Computed values

crystal  symmetry  case  method  remark  top zone-centre optical mode [1/cm]
rhombohedral Pb2MgSnTe4  R3m  +2% biaxial strain in the (11-20) plane  CHGNet 0.3.0 (machine-learned potential)  without LO-TO splitting  155
hexagonal Nb6As5P  P-62m  on the lattice of Mo6As5P  DFT (PBEsol)  without LO-TO splitting  412
Ti2Te  P63/mmc  -  HSE06 hybrid DFT  without LO-TO splitting  337
tetragonal InAlP2  I-42d  +3% biaxial strain in the (001) plane, other dimensions held  HSE06 hybrid DFT  without LO-TO splitting  404